Simulation summary

thermal ALD of TaSi2 on Si-terminated TaSi2(10-12) from TaCl5, then SiH3Cl, doses: 10 Pa for 2 s then 100 Pa for 10 s, with 5 s purges by a mean-field microkinetic model on RPBE//rev-vdW-DF2 (worse than guessing on published processes) (remark: this model missed its lab check; some by-products' volatility is assumed; saturation is unsure, as dense layers rebuild the surface; no growth of TaSi2; that may be false, as this functional puts deposition too far uphill) → net Si atom uptake per ALD cycle at 400 °C 0.015 atoms/nm², net Ta atom uptake per ALD cycle at 400 °C 0.0076 atoms/nm²
thermal ALD of WSi₂ on Si-terminated tetragonal WSi₂(112) using WCl₅, SiH₄ and H₂ in sequence, doses: 10 Pa for 2 s then 100 Pa for 10 s then 100 Pa for 10 s, with 5 s purges by a mean-field microkinetic model on optB88-vdW//rev-vdW-DF2 (worse than guessing on published processes) (remark: this model missed its lab check; some by-products' volatility is assumed; saturation is unsure, as dense layers rebuild the surface; no growth of WSi2; that may be false, as this functional puts deposition too far uphill; the amount may depend on the film's assumed reach) → net Si atom uptake per ALD cycle at 300 °C 0.0050 atoms/nm², net W atom uptake per ALD cycle at 300 °C 0.0059 atoms/nm²
thermal ALD of TiSi2 on Si-terminated C54-TiSi2(111) from TiF4, then SiH4, doses: 10 Pa for 2 s then 100 Pa for 10 s, with 5 s purges by a mean-field microkinetic model on RPBE//rev-vdW-DF2 (worse than guessing on published processes) (remark: this model missed its lab check; some by-products' volatility is assumed; saturation is unsure, as dense layers rebuild the surface; no growth of TiSi2; that may be false, as this functional puts deposition too far uphill) → net Si atom uptake per ALD cycle at 100 °C 0.00 atoms/nm², net Ti atom uptake per ALD cycle at 100 °C 0.00 atoms/nm², net Si atom uptake per ALD cycle at 200 °C 0.00 atoms/nm², net Ti atom uptake per ALD cycle at 200 °C 0.00 atoms/nm², net Si atom uptake per ALD cycle at 300 °C 0.00 atoms/nm², net Ti atom uptake per ALD cycle at 300 °C 0.00 atoms/nm²